Calculated properties

Li₄SnIrO₆ (C2) was studied in r²SCAN, where its O 2p orbital occupancy per atom equals 5.1 and its centroid of the occupied O 2p PDOS (E_VBM = 0) equals -3.94 eV. Hf₂ON₂ (P1) was studied in r²SCAN, where its E_hull equals 0.0 meV atom⁻¹, its cohesive energy equals 7.50 eV/atom, its mass density equals 10.5 g/cm^3 and its formation energy with SOC equals -2.464 eV/atom. Within r²SCAN, Gd-155 Moessbauer spectrometry of gadolinium oxyhydroxide (P2₁/m) is found to have a δ(Gd) relative to the SmPd₃ source of 0.52 mm/s, a gadolinium nuclear quadrupole coupling e²Qq of -1.59 mm/s, a principal EFG component Vzz at the Gd site of -3.60 ×10²¹ V/m² and a η of the EFG at Gd of 0.11. β-zinc oxalate was studied in r²SCAN, where its average QTAIM atomic volume of Zn equals 9.4 Å^3, its average QTAIM atomic volume of C equals 3.8 Å^3 and its average QTAIM atomic volume of O equals 13.9 Å^3.